Calculated properties

- reactant complex of the gas-phase ligand exchange Cu(acac)2 + Al(C2H5)3 → Cu(C2H5)(acac) + Al(C2H5)2(acac), doublet; acac: acetylacetonate: PW6B95-D3(BJ)//ωB97X-D3(BJ) (remark: not checked against measurements) enthalpy relative to the separated reactants at 298 K -99.9 kJ/mol
- complex formation equilibrium C<sub>2</sub>H<sub>3</sub>N<sub>3</sub> + [Pt(C<sub>2</sub>H<sub>3</sub>N<sub>3</sub>)(H<sub>2</sub>O)<sub>3</sub>]²⁺ ⇌ [Pt(C<sub>2</sub>H<sub>3</sub>N<sub>3</sub>)<sub>2</sub>(H<sub>2</sub>O)<sub>2</sub>]²⁺ + H<sub>2</sub>O in aqueous medium, ligand, in any protonation state: 1,2,4-triazole: ωB97M-V/C-PCM//B3LYP-D4 with no outer waters (remark: the same calculation in ωB97M-V/SMD missed its lab check) common logarithm of the equilibrium binding constant at 25 °C 13.2
- amorphous SiO2 with 4.1 OH per nm², band of the Hf-O stretch of OH bonded to Hf (the lower in wavenumber of 2 such; one mode per cell) at the reacting site before the step O-H* + O-Hf(OH)3* → (O)2Hf(OH)2* + H2O (earlier: HfCl4 binds at O-H and loses Cl as HCl, then H2O replaces the grafted group's Cl with OH, releasing HCl (three times)), 1.5 nm² cell: DFT-PBEsol (remark: one small patch, and a learned potential made the glass) ⟨d⟩ of the stretching bonds 2.007 Å
- reaction SiH3Cl* → SiH3* + Cl* on Si-terminated PtSi(011) (axes b < a < c) precovered with 3.8 CH2CHCH2 per nm², lateral cell area: 1.58 nm²: RPBE//rev-vdW-DF2 (remark: the barrier may be too high, as the path starts above the reactants' lowest state) reverse reaction barrier with respect to separately adsorbed products 2.25 eV, E<sub>TS</sub> − E(gas-phase reactant) 1.72 eV, change in apparent activation energy relative to the clean surface, both measured from the gas phase 0.83 eV